DFT results

Q: What does r²SCAN give for (Al_Ga + H) near the a-SiO2/a-InGaZnO4 interface (model 2) (6.4 Å into the a-InGaZnO4 from interface 1) (remark: one site in one model; shallow levels aren't counted)?
A: The stable charge across the gap of amorphous InGaZnO4 is 1 e.

Q: What does HSE give for substitutional tungsten (W_Ga) near the interface in an amorphous Al2O3-on-InGaZnO4 stack, both layers amorphous (2.4 Å into the a-InGaZnO4 from interface 1) (remark: one site in one model; shallow levels aren't counted)?
A: The stable charge across the gap of amorphous InGaZnO4 is 3 e.